Calculated properties

r2SCAN+rVV10 predicts that the reaction O-H* + WF6 → O-WF5* + HF (first ligand exchange) on TiN(111), with a full layer of O in the places of the next N, and H on one O in three (cell cross-section 0.93 nm² parallel to the surface) has a W-O bond length of the newly formed bond in the product of 2.03 Å.
r2SCAN+rVV10 predicts that the reaction O-W(NtBu)2(NMe2)* + H2O → O-W(NtBu)(NHtBu)(NMe2)(OH)* (addition across a double bond; following O-H* + W(NtBu)2(NMe2)2 → O-W(NtBu)2(NMe2)* + HNMe2; the grafted W is bonded to one O of the surface) on low-cristobalite SiO2(101) carrying 4.9 single (Q³) SiOH groups per 100 Å² (calculated in a cell of 1.63 square nanometers) has a length of the newly formed W–O bond in the product of 2.02 Å, a length of the newly formed H–O bond in the product of 1.00 Å and a length of the newly formed H–N bond in the product of 1.02 Å.